DFT results

Mn5Se8 (space group F-43m) by r²SCAN → magnetisation μ0M 0.76 T, spin polarization at the Fermi level 100 %
TiCoIn (space group Cmcm) by r²SCAN → absorption cross section per unit volume of a small sphere in water from 400 to 700 nm 9.2 μm²/μm³, absorption cross section per unit volume of a small sphere in water from 700 to 1350 nm 4.6 μm²/μm³
CsAsH (space group C2/m) by r²SCAN with spin–orbit coupling → valence-band spin splitting 0.00 meV, valence-band spin-splitting coefficient α 0.00 eV Å, energy separation of the spin-split conduction bands 0.00 meV, k-linear conduction-band spin-splitting coefficient 0.00 eV Å
Na2AmS3 (space group C2/m) by r²SCAN → Am 6d projected DOS at the Fermi level (states/eV per Am atom) 0.047, Am 5f projected DOS at the Fermi level (states/eV per Am atom) 0.93, S 3p projected DOS at the Fermi level (states/eV per S atom) 0.20
vanadium monotelluride (VTe) (space group P4/nmm) by r²SCAN+rVV10 → per-atom electron population of the occupied V(3d) states 3.9, band center ε_3d − E_VBM of occupied V states -1.81 eV, per-atom electron population of the occupied Te(5s) states 1.8, band center ε_5s − E_VBM of occupied Te states -11.66 eV, per-atom electron population of the occupied Te(5p) states 4.4, band center ε_5p − E_VBM of occupied Te states -3.30 eV
ScCrRh4Ga2 (space group P4/mmm) by r²SCAN → avg. Bader vol. (Sc) 9.2 Å3, avg. Bader vol. (Cr) 9.9 Å3, avg. Bader vol. (Rh) 17.6 Å3, avg. Bader vol. (Ga) 12.1 Å3
La2IrPd3As4 (space group P-4m2) by r²SCAN → La 5d projected DOS at the Fermi level (states/eV per La atom) 0.34, La 4f projected DOS at the Fermi level (states/eV per La atom) 0.070, Ir 5d projected DOS at the Fermi level (states/eV per Ir atom) 0.79, Pd 4d projected DOS at the Fermi level (states/eV per Pd atom) 0.20, As 4s projected DOS at the Fermi level (states/eV per As atom) 0.025, As 4p projected DOS at the Fermi level (states/eV per As atom) 0.24
ordered IrSn0.5Ge0.5 (space group P21/c), 119Sn Mössbauer resonance by r²SCAN → Sn Mössbauer shift δ (w.r.t. CaSnO3 or SnO2) 1.53 mm/s, Sn quadrupole splitting -0.88 mm/s, main component Vzz of the EFG tensor at Sn 9.36 ×10²¹ V/m², EFG asymmetry parameter η at the Sn site 0.94
Sr2Pd3GaAl4 (space group P-4m2) by r²SCAN → C11 108 GPa, C12 50.9 GPa, C13 75.7 GPa, C33 102 GPa, C44 25.1 GPa, C66 16.9 GPa
YMgAu2Zn2 (space group P-3m1) by r²SCAN → calculated band gap with SOC 0.00 eV
C10H2Ag4O8 (space group P21/c) by r²SCAN+rVV10 shifted to the HSE06 gap → long-wavelength refractive index 1.98, clamped-ion dielectric permittivity ε(∞) 3.92, refractive index at a wavelength of 589 nm 2.05, long-wavelength birefringence 0.241, birefringence at 589 nm 0.288, Abbe number 17
pyrite-type GeN2 by r²SCAN → CBM effective mass 0.55 m0
Pd5Pt4Ge4 (space group I4/m) by r²SCAN → per-atom electron population of the occupied Pd(4d) states 9.3, centre of gravity of the occupied Pd 4d states with respect to the Fermi energy -3.18 eV, per-atom electron population of the occupied Pt(5d) states 9.0, centre of gravity of the occupied Pt 5d states with respect to the Fermi energy -3.67 eV, per-atom electron population of the occupied Ge(4s) states 1.4, centre of gravity of the occupied Ge 4s states with respect to the Fermi energy -9.76 eV
LiFeSe4O10 (space group Pnc2) by r²SCAN+U → C11 70.6 GPa, C12 43.6 GPa, C13 32.7 GPa, C22 112 GPa, C23 36.0 GPa, C33 125 GPa
BiCu3O4 (space group Pm-3n) by r²SCAN → shortest Cu–O distance 2.01 Å, shortest Bi–O distance 2.47 Å
FrGdZnS3 (space group Cmcm) by r²SCAN+rVV10 → volume per atom 27.8 A^3/atom
C28H24N8O10Zn (space group P-1) by r²SCAN+rVV10 → per-atom electron population of the occupied Zn(3d) states 10, band center ε_3d − E_VBM of occupied Zn states -4.50 eV, per-atom electron population of the occupied C(2p) states 2.6, band center ε_2p − E_VBM of occupied C states -5.43 eV, per-atom electron population of the occupied O(2p) states 4.8, band center ε_2p − E_VBM of occupied O states -4.11 eV
LaY2Cu3 (space group P4/mmm) by r²SCAN → unscreened plasma energy of the conduction electrons 4.92 eV, smallest principal Drude plasma energy ħω_p 4.07 eV, energy of the lowest plasmon mode 10.25 eV, −ε1/ε2 at 633 nm 0.38, opaque-surface solar absorptance α_sol 39 %, visible transmittance T_vis at a film thickness of 10 nm 43 %
Sc2HfZr3N6 (space group C2/m) by r²SCAN → lightness (L*) 93, CIE a* -16, CIE b* 64, chroma (C*ab) 65
CsRbY2Se4 (space group P-6m2) by r²SCAN with spin–orbit coupling → r2SCAN band gap with spin-orbit coupling 2.17 eV
BaSr2SnS4 (space group Imma) by r²SCAN+rVV10 → C11 92.2 GPa, C12 49.4 GPa, C13 18.9 GPa, C22 92.2 GPa, C23 19.0 GPa, C33 124 GPa
FeRu5Al6 (space group Immm) by r²SCAN → shortest Ru–Al distance 2.51 Å, shortest Fe–Al distance 2.67 Å
double perovskite Ca2InTaO6 by r²SCAN → effective mass of electrons at an angle of 17° to the normal of the ab plane 0.70 m0, conduction-band effective mass along b 0.79 m0, me* at 17° from a 1.1 m0
BaCu2P4 (space group Fddd) by r²SCAN → Re(ε) at 633 nm 16, imaginary permittivity ε″ at 633 nm 9.7